Computed values

At the GGA-PBE level, HfGeSi2O8 (Pmmm) (remark: doubtful: it includes the strain energy of another functional's geometry) shows an E$_{f}$ of -2.33 eV atom⁻¹.

According to revPBE, cubic Zn$_{4}$CuMn$_{3}$ (Im$\bar{3}$m) (-3% biaxial strain parallel to (111)) has a DOS within ~0.4 eV of E$_{F}$ of 0.507 states/eV per atom and a largest atomic spin magnetic moment of 3.163 μB.

At the GGA-PBEsol level, cubic RuNbBa$_{2}$O$_{6}$ (Fm$\bar{3}$m) shows a magnetic moment of 0.08 μB/atom.

According to PET-MAD-S 1.6 (machine-learned potential), anti-CdCl2-type cesium oxide (remark: doubtful: it relaxed to a cell whose proportions differ from the given one's by over 8%; without LO-TO splitting) has a highest-frequency Γ mode without LO–TO splitting of 259 1/cm.

According to PBE+D3(BJ), orthorhombic BiSr$_{4}$Sb (Cmmm) has an E$_{f}$ of -0.83 eV atom⁻¹.

At the MACE-MPA-0 (machine-learned potential) level, tetragonal AuGaSb (P4/nmm) shows an E$_{f}$ of 0.01 eV atom⁻¹.

At the GGA-PBEsol level, rhombohedral GaAlO$_{3}$ (R3c) (remark: without LO-TO splitting) shows a highest-frequency Γ mode without LO–TO splitting of 702 1/cm.

At the HSE06@PBE level, trigonal ordered In$_{0.75}$Ga$_{0.25}$Se$_{0.75}$S$_{0.25}$ (P3m1) shows a theoretical E$_{g}$^dir of 1.141 eV.

In experiments on NiSi (Pnma), the density is 5.93 g/cm³. At the GGA-PBE level, B20 NiSi (P213) shows a unit-cell edge length a of 4.518 angstrom, a crystal density of 6.249 g/cm3, a nearest-neighbor distance averaged over all atoms of 2.365 angstrom, a shortest Ni nearest-neighbour distance of 2.365 angstrom and a longest Ni–X distance (X = first-shell neighbor) of 2.450 angstrom.

According to GGA-PBEsol, orthorhombic WTiSi$_{4}$ (Cmmm) has an average volume per atom of 13.6 A^3/atom.

According to r²SCAN, hexagonal GaScO$_{3}$ (P6$_{3}$/mmc) (+2.4% biaxial strain parallel to (11$\bar{2}$0)) has a unit-cell edge length a of 3.329 angstrom, a lattice constant c of 12.04 angstrom, a crystal density of 4.785 g/cm3, a nearest-neighbor distance averaged over all atoms of 1.983 angstrom, a shortest Ga nearest-neighbour distance of 1.897 angstrom and a longest Ga–X distance (X = first-shell neighbor) of 1.991 angstrom.

According to PBE+U, rhombohedral VAl$_{2}$Co$_{3}$O$_{8}$ (R$\bar{3}$m) has an E$_{f}$ of -2.30 eV atom⁻¹.